DFT results

When cuprite copper(I) oxide is calculated with DFT-r2SCAN, the mean Li half-cell voltage on discharge to 1.5 V is 2.20 V, the specific capacity for lithium down to 1.5 V is 375 mAh/g, the volumetric change when discharged against lithium to a 1.5 V cut-off is 22 % and the maximum relative contribution of copper reduction to the capacity is 100 %. When a (110)-oriented surface of maldonite (BiAu2) is calculated with r2SCAN+D4, the surface formation energy is 0.90 J/m^2. When Cu4Pt3Mn in Immm is calculated with DFT-r2SCAN (remark: the magnetic order is undecided), the net magnetization is 0.00 μ_B/atom. When Mg3Se2S in P-3m1 is calculated with r2SCAN+rVV10, the volume per atom is 19.3 Å3/atom. When CdAg2SiTeS3 in Cm is calculated with DFT-r2SCAN, the calculated density is 4.98 g/cc, the energy relative to competing phases is 72 meV atom⁻¹ and the cohesive energy of the solid is 3.29 eV atom⁻¹. When CrAlF6 in Fm-3m is calculated with r2SCAN+U, the net magnetization is 0.00 μ_B/atom. We ran PBEsol+DMFT at 600 K with a fixed double counting on Mn5CuS8 in F-43m and found that its percentage of magnetic-ion-derived states at the poorer edge of the DMFT gap Eg, reported as 0 if Eg is zero or set by a wide band is 0.00 %. When α-magnesium orthosilicate is calculated with diffusion Monte Carlo on cohesion (with LDA's fixed nodes, against r2SCAN), the ΔE_coh (DMC − DFT) is -0.05 eV atom⁻¹. We ran DFT-r2SCAN on ye'elimite (Ca4Al6O12(SO4)) in I-43m and found that its shear modulus G is 28 GPa and its elastic modulus (E) is 77 GPa. When V4Ni2O9(20-3) in Cc is calculated with DFT-r2SCAN, the surface formation energy is 1.22 J/m^2. We ran DFT-r2SCAN on the (10-11) surface of C36 NbZn2 in P63/mmc and found that its surface formation energy is 2.04 J/m^2. When Rh7Tb4Sb6(321) in Im-3m is calculated with DFT-r2SCAN, the surface formation energy is 1.31 J/m^2. When FeMg2BiO6 in R3 is calculated with DFT-r2SCAN, the site magnetic moment (max.) is 3.85 μ_B, the Js is 0.00 T and the FM stabilisation energy against the most favourable competing order is -25 meV per magnetic atom. When Mn2Rb3F7 in I4/mmm is calculated with r2SCAN+U, the computed Eg is 4.15 eV. We ran DFT-r2SCAN on K3OCl in Pnma and found that its shear modulus G is 10 GPa and its elastic modulus (E) is 27 GPa. We ran DFT-r2SCAN on the (210) surface of Ag2B2TeSe3 in C2 and found that its surface formation energy is 0.27 J/m^2. We ran DFT-r2SCAN on Ti2SnO6 in P-31m and found that its incompressibility is 222 GPa. When calcite-type SrCO3 in R-3c is calculated with the RPA on formation and cohesion (on r2SCAN's orbitals), the E_coh (RPA) is 5.61 eV atom⁻¹ and the formation energy E_f at the RPA level is -2.41 eV atom⁻¹. As measured, SrCO3 (Pnma) has a formation enthalpy of -1218.4 kJ/mol (298 K). When NbTi2Si(210) in P4_2/n is calculated with DFT-r2SCAN, the work function is 4.08 eV. We ran DFT-r2SCAN on Ca2SbF in Pmmn and found that its incompressibility is 47 GPa. We ran r2SCAN+rVV10 on Bi2AgNi in P-3m1 and found that its net magnetization is 0.00 μ_B/atom. When the (001) surface of LiCaSb in Pnma is calculated with DFT-r2SCAN, the surface formation energy is 0.72 J/m^2. When Y3AlO6 in Cmc21 is calculated with DFT-r2SCAN, the incompressibility is 152 GPa. When Rh3Zn5 in Cmmm is calculated with DFT-r2SCAN, the incompressibility is 168 GPa. We ran r2SCAN+rVV10 on HfAg2K2Te4(010) in C222 and found that its surface formation energy is 0.29 J/m^2. When Zn2CdMgTe4 in I-42m is calculated with r2SCAN+rVV10, the net magnetization is 0.00 μ_B/atom. When cubic cadmium(II) fluoride is calculated with CAM-B3LYP, the computed electronic band gap from the CAM-B3LYP functional is 8.38 eV. In the lab, it shows a band gap of 8.0 eV (cubic fluorite). When Na4P2S6 in C2/m is calculated with derived from diffusion Monte Carlo on cohesion (with LDA's fixed nodes) and from the RPA on formation and cohesion (on r2SCAN's orbitals), the cohesive energy missed by the RPA is 0.12 eV atom⁻¹. When chalcopyrite lithium indium telluride in I-42d is calculated with DFT-HSE06, the computed Eg is 2.32 eV. In experiments on LiInTe2 (I-42d), the band gap is 1.5 eV (tetragonal, direct). We ran AFQMC on the volume (against r2SCAN+rVV10) on Cd2CaP2 in P-3m1 and found that its AFQMC volume correction is -0.2 %. We ran r2SCAN+rVV10 on SnIn2Te in I-42d and found that its volume per atom is 35.9 Å3/atom. We ran PBEsol+DMFT at 600 K with a fixed double counting, paramagnetic on Fe5B2 in Cmmm and found that its DMFT gap in the paramagnetic phase is 0.0 eV, its largest instantaneous local magnetic moment along one axis from DMFT is 2.47 μ_B and its largest PM-state long-lived site magnetic moment along one axis calculated with DMFT is 2.01 μ_B.